DFT results

formula & system & method & remark & s-projected atomic spin population (PAW sphere) [electrons] & on-site p spin magnetisation within the PAW radius [electrons] & d contribution to the atomic spin moment inside the PAW sphere [electrons] \\
\hline
non-crystalline InGaZnO4 & In atom (neighbours O at 2.09, 2.11, 2.11, 2.20 and 2.39 Å; nearest metal Zn at 3.28 Å; 2.47 Å from the defect) at an O vacancy holding one H (charge 0; as H on metal; the missing O was bonded to 3 In and 1 Ga; nearest metals Ga at 1.7 Å, In at 2.0 Å, In at 2.3 Å, In at 2.5 Å and Ga at 3.4 Å) & LAK on r2SCAN geometries & a learned potential made the glass; this form is never the stable one in HSE06 & 0.006 & 0.002 & 0.000 \\